Calculated properties

| Formula | Space group | System | Theory | Remark | max. long-lived d moment (PM state) [μB] | Largest instantaneous d-shell magnetic moment [μB] |
|---|---|---|---|---|---|---|
| BaVRuO6 | P312 | (11-20) surface, 5.1 Å film | PBEsol+DMFT | not the ground state | 0.722 | 1.569 |